Mo(110) (clean surface), MoCl5 adsorbed on a full inhibitor layer of iodoethane (bound by EtI → C2H5* + I*; 2.6 per nm²), 1.54 nm² supercell; r²SCAN+rVV10 (remark: the inhibitors move aside, over an unknown barrier); shortest distance from the molecule's Cl to the surface's Mo: 2.45 Å; shortest distance from the molecule's Mo to the surface's Mo: 2.67 Å; height of the precursor's Mo above the undisturbed layer's top heavy atom: -0.5 Å; net Bader charge of the adsorbed molecule: -1.79 e
non-crystalline HfO2 with 6.7 surface OH groups per square nanometer, reaction [C6H6N]* + HfCpCl3 → Cl* + [C6H6N]Hf(C5H5)Cl2 (HfCpCl3 = trichloro(cyclopentadienyl)hafnium) at a full inhibitor layer of aniline (bound by aniline + OH* → C6H6N* + H2O; 4.2 per nm²), at a gas pressure of 10 Pa, in a 1.19 nm² simulation cell; transition-state theory on r²SCAN+rVV10 (remark: not checked against measurements; one patch of a glass that a learned potential made; with estimated vibrations); Arrhenius activation energy of the reaction from the adsorbed state (250 °C): 1.35 eV; log10 of the prefactor of the reaction from the adsorbed state in s⁻¹ (250 °C): 11.1; log10 of the rate constant of the reaction from the adsorbed state in s⁻¹ (250 °C): -1.9; log10 of the reverse rate constant in s⁻¹ (250 °C): -1.9; Arrhenius activation energy of desorption of the gaseous product (250 °C): 0.78 eV; log10 of the prefactor of desorption of the gaseous product in s⁻¹ (250 °C): 20.1
Si0.5Ge0.5(100) terminated with OH on the Si atom and H on the Ge atom of every dimer, on alternate sides of the row, reaction MoOCl4 → MoOCl3* + Cl* (opening one of the surface's Si-Ge bonds), at a gas pressure of 10 Pa, in a 1.22 nm² simulation cell; transition-state theory on rev-vdW-DF2//r²SCAN+rVV10 (remark: this method missed its lab check on sticking probabilities; a lower path may exist; an electron probably moves on adsorption; one random arrangement of the alloy; the saddle covers only part of the step; the saddle may be that of another motion; with estimated vibrations); log10 of the rate constant of the reaction from the adsorbed state in s⁻¹ (250 °C): -1.1
non-crystalline SiO2 with 4.1 surface OH groups per square nanometer, reaction O-[C3H9Si]* + Mn(iPr-amd)2 → O-Mn(iPr-amd)* + [C3H9Si]iPr-amd (Mn(iPr-amd)2 = bis(N,N'-diisopropylacetamidinato)manganese) at a full inhibitor layer of (dimethylamino)trimethylsilane (bound by SiMe3(NMe2) + H* → SiC3H9* + C2H7N; 2.8 per nm²), at a gas pressure of 10 Pa, in a 1.45 nm² simulation cell; transition-state theory on optB88-vdW//r²SCAN+rVV10 (remark: not checked against measurements; a higher saddle may lie on the way; an unconfirmed saddle; one patch of a glass that a learned potential made; the slab has a lower form; with estimated vibrations); log10 of the net rate per site in s⁻¹, ignoring competing reactions (150 °C): -34.7; log10 of the net rate per site in s⁻¹, ignoring competing reactions (250 °C): -29.4; log10 of the net rate per site in s⁻¹, ignoring competing reactions (350 °C): -25.7
a-Si3N4 slab terminated by NH2 (4.3 nm⁻²) and NH (4.3 nm⁻²), reaction C8H18O3P* + H2 → OctPO3H2 + H* at a full inhibitor layer of octylphosphonic acid (bound by OctPO3H2 + NH2* → PC8H18O3* + NH3; 4.3 per nm²), at a gas pressure of 10 Pa, in a 1.16 nm² simulation cell; transition-state theory on r²SCAN+rVV10 (remark: this method missed its lab check on layers' densities and losses; its edge-sharing tetrahedra may be unusually reactive; one patch of a glass that a learned potential made; the slab has a lower form); log10 of the net rate per site in s⁻¹, ignoring competing reactions (150 °C): -29.1; log10 of the net rate per site in s⁻¹, ignoring competing reactions (250 °C): -22.7; log10 of the net rate per site in s⁻¹, ignoring competing reactions (350 °C): -18.5; log10 of the net rate per site in s⁻¹, ignoring competing reactions (450 °C): -15.5
bare W(110), reaction [C3H4F3S]* + MoCl5 → Cl* + [C3H4F3S]MoCl4* at a full inhibitor layer of CF3C2H4SH (bound by CF3C2H4SH → C3H4SF3* + ½ H2; 6.1 per nm²), less one molecule per cell,, 1.48 nm² cell, gas at 10 Pa; transition-state theory on r²SCAN+rVV10 (remark: not checked against measurements; from a constrained structure, not a true saddle; the reference layer relaxed to a lower form; the top may be a constrained point on the way into the layer; with estimated vibrations); log10 of the net rate per site in s⁻¹, ignoring competing reactions (250 °C): -4.2; log10 of the net rate per site in s⁻¹, ignoring competing reactions (400 °C): -3.6; log10 of the net rate per site in s⁻¹, ignoring competing reactions (550 °C): -3.1
bare TiN(100) surface, reaction [C5H7O2]* + Mo(C6H6)2 → [C5H7O2]Mo(C6H6)* + C6H6 at a full inhibitor layer of acetylacetone (enol) (bound by Hacac → C5H7O2* + ½ H2; 3.4 per nm²), less one molecule per cell,, at a gas pressure of 10 Pa, in a 1.78 nm² simulation cell; transition-state theory on r²SCAN+rVV10 (remark: not checked against measurements; a structure isn't fully relaxed; its electronic state is in doubt; the top may be a constrained point on the way into the layer; with estimated vibrations); log10 of the net rate per site in s⁻¹, ignoring competing reactions (150 °C): -9.7; log10 of the net rate per site in s⁻¹, ignoring competing reactions (250 °C): -7.8; log10 of the net rate per site in s⁻¹, ignoring competing reactions (350 °C): -6.5
Cu(111) (clean surface), RuO4 adsorbed on a full inhibitor layer of octylphosphonic acid (bound by OctPO3H2 → PC8H18O3* + ½ H2; 5.4 per nm²), less one molecule per cell,, at a gas pressure of 10 Pa, in a 1.48 nm² simulation cell; transition-state theory on optB88-vdW//r²SCAN+rVV10 (remark: not checked against measurements; it binds more strongly between the inhibitors; the reference layer relaxed to a lower form; with estimated vibrations); log10 of the equilibrium fractional coverage by the intact molecule, ignoring reactions (250 °C): -6.7